First-principles data

crystal; case; functional; remark; result
gaseous SbCl2(OSiMe3); name: dichloro(trimethylsiloxo)antimony; r²SCAN-D4//ωB97X-D3(BJ); not checked against measurements; "IE_v 9.45 eV; adiabatic ionization energy (AIE) 8.94 eV; EA (adiabatic) 1.64 eV; anion vertical detachment energy 3.14 eV"
second transition state in the aqueous cleavage of the Si-O bond of Si(CH=CH2)(CH3)2-OSiH3 (a cluster model of a silylated oxide or low-k film) by HF2⁻; "3 further explicit waters, etchant at 1 mol/L, associative path; at this point: Si-O breaks and H transfer"; B3LYP-D4/C-PCM; -; "Si(central)–O(leaving) bond length 2.084 Å; modulus of the imaginary frequency ω_i 116 cm⁻¹"
fragmentation SiI₃N(CH₃)₂(a) → N(CH₃)₂(a) + SiI₃(a) on (210)-oriented HfSi with silicon termination (axis convention b < c < a); -; harmonic transition-state theory on RPBE//rev-vdW-DF2; "an adsorbate has partly split; it probably has a faster way to split; only an estimate, as no saddle converged"; "log10 of the forward rate constant in s⁻¹ at 200 °C 6.6; log10 of the forward rate constant in s⁻¹ at 300 °C 7.5; log10 of the forward rate constant in s⁻¹ at 400 °C 8.2; log10 of the reverse reaction rate per site in s⁻¹ at unit coverages and 300 °C 1.4"
2HF-mediated cleavage of the Si–N bond in the SiO_xN_y cluster Si(OSiH₃)₃–NHSiH₃ in aqueous solution; associative reaction path, 1 M etchant as a preformed complex, 3 added explicit waters; ωB97M-V/SMD//B3LYP-D4; "this method missed its lab check; ωB97M-V's Si-N barriers are far below those from measured etch rates"; "gas-phase electronic energy term in the Gibbs free energy barrier ΔG‡ at 25 °C 1.1 kJ/mol; ΔΔG‡_solv (continuum model, 25 °C) -27.4 kJ/mol; zero-point correction to the Gibbs free energy barrier at 25 °C 12.4 kJ/mol; thermal enthalpy contribution to ΔG‡ at 25 °C -0.9 kJ/mol; −TΔ‡S (25 °C) 61.4 kJ/mol"
SiO₂(101) (α-cristobalite, single SiOH: 4.9 nm⁻²); "C atom (in C4H12N2Sb; bonded to 3 H and N; one of 4 alike) of the adsorbed product of the step O-H* + Sb(NMe2)3 → O-Sb(NMe2)2* + HNMe2, adsorbate coverage of 0.61 per nm²"; r²SCAN on r²SCAN+rVV10 geometries; the product may have lower forms; "ground-state q_Bader(C) 0.43 e; range of initial-state C 1s core-level shifts among like atoms (max − min) 0.41 eV"
surface reaction SiBrN(CH₃)₂* → N(CH₃)₂* + SiBr* on tetragonal MoSi₂(110) (Mo/Si termination); -; harmonic transition-state theory on r²SCAN+rVV10//rev-vdW-DF2; the same calculation in rev-vdW-DF2 missed its lab check on barriers; "log10 of the forward rate constant in s⁻¹ at 200 °C 3.2; log10 of the forward rate constant in s⁻¹ at 300 °C 5.0; log10 of the forward rate constant in s⁻¹ at 400 °C 6.3; log10 of the reverse reaction rate per site in s⁻¹ at unit coverages and 300 °C 7.5"
AlH(CH₃)₂* dissociation to Al(CH₃)₂* + H* on the (110) face of Al-terminated Al₃Ti carrying 3.6 CH₃CH(CH₃)O per nm²; periodic surface cell of 1.4 square nanometres; rev-vdW-DF2; "this method missed its lab check on clean surfaces' barriers; the layer rearranges into a higher form than its reference, and a lower one may exist; an adsorbed state may be short-lived; the barrier may be too low, as DFT didn't follow the whole path"; "E_a from the adsorbed reactant 0.82 eV; reverse barrier height, E_b,rev, from products at infinite separation on the surface 1.61 eV"
gas-phase protolysis Ti(N(CH3)2)2Cl2 + N2H4 → Ti(N(CH3)2)(NH2NH)Cl2 + HN(CH3)2; -; transition-state theory with Eckart tunneling on r²SCAN-D4//ωB97X-D3(BJ); the same calculation in ωB97M-V missed its lab check on rates; "log₁₀ of the rate coefficient in cm³ molecule⁻¹ s⁻¹ at 100 °C in the high-pressure limit -18.1; log₁₀ of the rate coefficient in cm³ molecule⁻¹ s⁻¹ at 200 °C in the high-pressure limit -17.7; log₁₀ of the rate coefficient in cm³ molecule⁻¹ s⁻¹ at 300 °C in the high-pressure limit -17.3; log₁₀ of the rate coefficient in cm³ molecule⁻¹ s⁻¹ at 400 °C in the high-pressure limit -17.0"